Calculated properties

compound, case, functional, remark, result
V_O defect in the interface region of a-SiO2 on a-InGaZnO4, "layer: amorphous InGaZnO4, distance from interface 1: 4.2 Å, bonded atoms: 1 Ga + 2 In", r²SCAN, one site in one model; one charge is only metastable; the glass itself may hold the carrier; a nearby site is lower; a lower state of another sort isn't counted; a lower structure may be missing; the same calculation in HSE06 missed its lab check, transition level above valence band of amorphous InGaZnO4 (+2/+1) 1.87 eV
"near-interface O vacancy with added NH, for a-Al2O3 on a-InGaZnO4", "z = 0.7 Å into amorphous InGaZnO4, with z = 0 at interface 2", r²SCAN, one site in one model; the glass itself may hold the carrier; the passivant doesn't stay bonded at the defect; includes a wider rearrangement of the stack; the same calculation in HSE06 missed its lab check, transition level above valence band of amorphous InGaZnO4 (+2/0) 0.46 eV